Calculated properties

* p(2×1)-O/Mo(110) (0.5 ML, threefold hollow), surface Mo atom (bonded to H, O and 10 Mo, and to S of the adsorbate; 1.1 Å below the adsorbate-free surface's top heavy atom) beside reacted EtSH (split into C2H5S (on Mo) and H (on Mo)), at a coverage of 0.89/nm²: r2SCAN ΔSCF on r2SCAN+rVV10 geometries (remark: its lab check passed, but had no case like this; other products may be lower) core-level Mo 3d5/2 binding energy (from the Fermi level, calibrated to one measured line) 228.14 eV, core-level Mo 3d5/2 binding-energy shift (relative to the substrate's own line) 0.24 eV, initial-state part of the Mo 3d5/2 shift (relative to the substrate's own line) 0.34 eV, final-state (screening) part of the Mo 3d5/2 shift (relative to the substrate's own line) -0.10 eV